Simulation summary

rhombohedral Ga2B2N3Sb in R3m, #160 / PET-OMAD-S (machine-learned potential) / cell volume per atom: 11.6 Å³ per atom
Ca3Ga3Si2SbO14 in P321, -1.5% biaxial strain in the (0001) plane / DFT (PBEsol) / cell volume per atom: 12.1 Å³ per atom
trigonal InGa7Se7S in P3m1, #156, at a pressure of 4.5 GPa / DFT (LDA) (remark: doubtful) / electron effective mass: 0.34 m_e
MgCd2ZnTe4 in P-42m / DFT (PBEsol) / formation energy from the elements: -0.48 eV per atom
orthorhombic Re5Fe3 in Cmmm, #65 / DFT (LDA) / cell volume per atom: 12.7 Å³ per atom
monoclinic HfMoW2O10 in Cm, #8 / MACE-MPA-0 (machine-learned potential) (remark: without LO-TO splitting) / top zone-centre optical mode: 874 cm^-1
trigonal AlGaN2 in P3m1, #156 / DFT (PBEsol) / calculated energy gap: 2.41 eV
tetragonal YScGe in I4/mmm, #139 / LDA+SOC / calculated energy gap: 0.00 eV
K3Na2AuO2Te in P-4m2 / r2SCAN+D4 / calculated minimum direct energy gap: 1.901 eV
monoclinic YFeIn in C2/m, #12 / DFT (PBEsol) / cell volume per atom: 20.4 Å³ per atom
TiTaCr in Imma / DFT (PBEsol) / lowest q = 0 optical phonon frequency ν_opt (minus sign if imaginary): 131.1 cm^-1
Zn2Ge2AsP2Sb in P1 / PET-MAD-S 1.6 (machine-learned potential) / formation energy from the elements: -0.19 eV per atom
Sn3HfS3Se5 in P3m1, +2% biaxial strain in the (0001) plane / HSE06+BSE / median photon energy of the optical transitions: 4.367 eV
tetragonal Fe3CoMnNi in P4mm, #99, -1.6% equibiaxial strain in (001) / rMS-RPBEl / DOS within ~0.2 eV of E_F: 0.906 states/eV per atom / electron spin polarization in an energy window around E_F: -36.20 % / maximum site-projected spin moment: 2.898 μB
triclinic C12H12N2S2 in P-1, #2 / r2SCAN+D3(BJ) / calculated energy gap: 2.67 eV
trigonal Cd2Mg2SeTe3 in P3m1, #156 / DFT (PBEsol) / modulus of rigidity (Hill average): 12.77 GPa / VRH-averaged elastic modulus E: 34.66 GPa / elastic stiffness c11: 59.77 GPa / elastic stiffness c12: 34.26 GPa / elastic stiffness c13: 27.92 GPa
monoclinic GdBiSO2 in Cm, #8 / DFT (r2SCAN) / maximum site-projected spin moment: 6.750 μB
K3RbHgP2 in R3m / PET-MAD-S 1.6 (machine-learned potential) / elastic stiffness c44: 4.46 GPa / ν (Hill average): 0.331 / isotropic aggregate V_P: 2.986 km s⁻¹ / v_t (polycrystal): 1.502 km s⁻¹ / Debye temperature from elastic constants: 150.9 K
wurtzite CdSe / EV93 / electron effective mass: 0.12 m_e; vs expt.: electron mass = 0.13 m_e (wurtzite, 300 K)
monoclinic Zn6SSeTe4 in Cm, #8 / DFT (PBEsol) / cell volume per atom: 26.1 Å³ per atom
tetragonal Co3Pt4Cu in P4/mmm, #123 / DFT (PBEsol) / elastic stiffness c13: 186.3 GPa / elastic stiffness c33: 323.2 GPa / elastic stiffness c44: 132.5 GPa / maximum site-projected spin moment: 1.910 μB / ν (Hill average): 0.301 / isotropic aggregate V_P: 4.910 km s⁻¹
orthorhombic Mg2AgF5 in Cmcm, #63, -2% equibiaxial strain in (001) / hybrid DFT (HSE06) / calculated minimum direct energy gap: 4.339 eV / energy difference ΔE with respect to the unstrained lattice: 4.192 meV/atom / average in-plane stress (tensile positive): -2.704 GPa
hexagonal LaF3 in P63/mmc, #194, -2% uniaxial deformation along [0001] / DFT (PBEsol) / lowest photon energy hν with α ≥ 10 μm⁻¹: 6.819 eV / reflectance R at λ = 589 nm: 7.542 % / optical constant n at 589 nm: 1.757 / extinction coefficient at 589 nm: 0.000 / optical constant n at 193 nm: 2.130 / extinction coefficient at 193 nm: 0.007; vs expt.: unstrained LaF3 (tysonite, P-3c1): refractive index = 1.6 (single crystal)
cubic MoCo in Pm-3m, #221 / DFT (PBEsol) (remark: not the ground state) / maximum site-projected spin moment: 1.405 μB